Simulation summary

Crystal; Space group; System; Functional; Remark; Result
YAu; Cmcm; crystal structure from r2SCAN, cell edges a, c, b in order of increasing length; HSE06 + Boltzmann transport with a constant relaxation time; "the same calculation in r2SCAN missed its lab check on Hall coefficients for a constant mean free path; the mean Hall coefficient's sign depends on the scattering that is assumed"; "ordinary Hall coefficient for B ∥ a and ω_cτ ≪ 1 at 295 K (R_H < 0 for electrons) -5.50 ×10⁻¹⁰ m³/C; ordinary Hall coefficient R_0 at 295 K in a weak field parallel to b (negative for electron-like carriers) 0.467 ×10⁻¹⁰ m³/C; low-field ordinary R_H (295 K, H ∥ c) 5.67 ×10⁻¹⁰ m³/C; ordinary Hall coefficient R_0 in the weak-field limit at 295 K, averaged over directions (negative for electron-like carriers) 0.212 ×10⁻¹⁰ m³/C"
α-cristobalite SiO2(101) slab bearing 4.9 single silanols (≡Si-OH) per square nanometer of surface; -; "band of the Si-O stretch of O bonded to Hf and Si (mixed with the Hf-O stretch of O bonded to Hf and Si; one mode per cell) at the reacting site before the step Hf-O-H* + ZrCl4 → Hf-O-ZrCl3* + HCl (earlier: HfCl4 binds at O-H and loses Cl as HCl, then H2O replaces the grafted group's Cl with OH, releasing HCl (three times)), 1.6 nm² surface cell"; PBEsol; such values missed their lab check in r2SCAN+rVV10; harm. freq. 1037 cm-1
cleavage of the CF3CF2CHOH–H bond in gas-phase C2F5CH2OH; -; parent molecule: 2,2,3,3,3-pentafluoro-1-propanol; ωB97M-V//ωB97X-D3(BJ); not checked against measurements; bond dissociation energy (BDE) at 0 K 3.99 eV
H-terminated Si(100)-(2×1) (one H per dimer atom); -; band of the Si-H stretch of SiH bonded to three Si (one mode per cell) at the reacting site before the step Si-H* + HfCl4 → Si-Cl* + HfHCl3, 1.2 nm² surface cell; r2SCAN+rVV10; "not checked against measurements; this method's intensities are noisy on Si and Ge, and weak ones by twofold or more"; infrared intensity I_⊥ (per cell, field perpendicular to the surface plane) 17 km/mol